Calculated properties

* triclinic MgCdZnO3 (No. 1), P1 order with 69% unlike pairs: SevenNet-l3i5 (machine-learned potential) isotropic shear modulus μ (Hill approximation) 32.58 GPa, VRH Young's modulus 88.94 GPa, highest Γ-point phonon frequency of the simulation cell 539.9 1/cm, energy relative to the Cm ordering with 50% unlike pairs -18.80 meV atom⁻¹, Poisson's ratio (Hill) 0.365, longitudinal sound velocity vl (polycrystalline) 5.520 km/s
* monoclinic W3CrN4 (No. 12), at 10 GPa: SevenNet-l3i5 (machine-learned potential) V/N 9.5 A^3/atom
* CoPt2Si6 (P-3m1): SevenNet-l3i5 (machine-learned potential) K0 146 GPa
* orthorhombic TaNbSb2 (No. 44): PBE (remark: without LO-TO splitting) top zone-centre optical mode 225 1/cm
* rhombohedral GaAlPSb (No. 160): MACE-MPA-0 (machine-learned potential) single-crystal elastic constant C44 27.22 GPa
* tetragonal ScPbSe2I (No. 119): r2SCAN V/N 34.8 A^3/atom
* rhombohedral InGaO3 (No. 161), +0.8% biaxial strain in the (11-20) plane: LDA strain energy 1.262 meV atom⁻¹, mean in-plane stress σ∥ (positive = tensile) 2.292 GPa
* orthorhombic ZrTi7N4 (No. 38), -3% uniaxial strain along [001], other dimensions held: RPBE density of electronic states g(E) within roughly 0.4 eV on either side of the Fermi level 0.530 states/eV per atom, strain energy 14.58 meV atom⁻¹, axial stress under uniaxial loading (tensile positive) -12.38 GPa